Formula & Space group & Functional & Site magnetic moment (max.) [μ_B] & Magnetic polarization J [T] & Energy advantage of parallel spin alignment over the best alternative arrangement [meV per magnetic atom] \\
\hline
rhombohedral KLaVWO$_6$ & R$\bar{3}$, rhombohedral & HSE06 & 1.99 & 0.00 & -65 \\